Calculated properties

crystal  space group  system  method  remark  result  lab value
B2AsP  P-4m2  (211) surface  r2SCAN+rVV10  may be polar  surface energy 2.06 J/m2  -
RuIn2Sn  P4_2/mnm  -  r2SCAN  -  formation energy -0.12 eV/atom  -
Ta3Ga2C2  R-3m  -  r2SCAN  -  formation energy -0.48 eV/atom  -
ZnTiTeO6  P321  -  r2SCAN  -  net magnetic moment 0.00 μB/atom  -
Mg2ZrIn4  I4/mmm  -  r2SCAN+rVV10  -  shear modulus 40 GPa; Young's modulus 98 GPa  -
La  P4/mmm  -  r2SCAN+rVV10, with faces that a learned potential relaxed and DFT didn't  -  formation energy of a 5 nm particle, from slabs that a learned potential relaxed and DFT didn't 0.307 eV per atom  -
CaHf7O15  P1  -  r2SCAN  -  bulk modulus 185 GPa  -
RuPt2Sb2As2Te2  Pbca  -  r2SCAN+rVV10  -  density 10.05 g/cm³; energy above competing phases 52 meV/atom; cohesive energy 4.40 eV/atom  -
Mo2N (0001) surface  P6_3/mmc  -  r2SCAN  -  work function 5.54 eV  Mo2N (phase not stated): work function 5.33 eV
WO3  P6  -  HSE06  -  calculated least direct gap 3.84 eV  WO3 (P21/c): smallest direct gap 3.5 eV (direct optical gap, photoelectrochemical)
Li2CuCl4  Imma  -  r2SCAN+rVV10  the magnetic order is undecided  net magnetic moment 0.00 μB/atom  -
Y5Ni2  C2/c  -  r2SCAN  -  calculated band gap 0.00 eV  -
Sr10AgO2(PO4)6  P-3  -  r2SCAN  -  shear modulus 30 GPa; Young's modulus 81 GPa  -
CaHfO3  R-3  -  r2SCAN  -  calculated band gap 5.66 eV  -
CuTcO4 (10-12) surface  P3_121  -  r2SCAN+U  -  surface energy 0.23 J/m2  -
KBa2As  Cmcm  -  r2SCAN+rVV10  -  largest atomic moment 0.06 μB; magnetisation 0.00 T; size of the spin polarisation at Fermi level 0.00 %; lead of parallel spins over the best other order -6.4 meV per magnetic atom  -
AlTi6O3 (0001) surface  P6_3/mmc  -  r2SCAN  -  surface energy 1.87 J/m2  -
Sr5Nb2O10  P21  -  HSE06  -  calculated band gap 4.36 eV  -
Zn26SnTe27  P3m1  -  HSE06  -  calculated band gap with spin-orbit coupling 1.93 eV  -
TlScSiSeS3  P2_12_12_1  -  r2SCAN  -  net magnetic moment 0.00 μB/atom  -
WCrGe  I4/mmm  -  r2SCAN  -  shear modulus 111 GPa; Young's modulus 273 GPa  -
ordered Sn0.125Ge0.625Si0.25  I-4  -  HSE06  -  formation energy 0.04 eV/atom  -
GeAs  Cmce  -  r2SCAN  -  density 4.30 g/cm³; energy above competing phases 12 meV/atom; cohesive energy 3.42 eV/atom  GeAs (tetragonal high-pressure phase (distorted NaCl), quenched, I4mm): density 6.1 g/cm³ (X-ray density)
ScRe4Ge2  P4_2/mnm  -  r2SCAN  -  net magnetic moment 0.00 μB/atom  -
Pd2Cu3Hg2  Cmcm  -  r2SCAN  -  net magnetic moment 0.00 μB/atom  -
Ti2Ir3Zn  C2/m  (310) surface  PBEsol  -  work function 4.76 eV  -
Ge3Ir2Te3  R-3  -  r2SCAN+rVV10  -  energy above competing phases 36 meV/atom  -
NaSbTe2  R-3m  -  r2SCAN+rVV10  -  formation energy -0.54 eV/atom  -
La(SH)2Cl  P2_1/m  -  r2SCAN+rVV10  -  net magnetic moment 0.00 μB/atom  -
MgZn2SnPN5 (100) surface  P2_1  -  r2SCAN+rVV10  may be polar  surface energy 1.83 J/m2  -
GaTi17O36  Cmmm  -  r2SCAN  -  density 4.31 g/cm³; energy above competing phases 33 meV/atom; cohesive energy 6.61 eV/atom; states at Fermi level 0.11 per eV per atom  -
AgNi2AlO6  C2/m  -  r2SCAN  -  net magnetic moment 0.00 μB/atom  -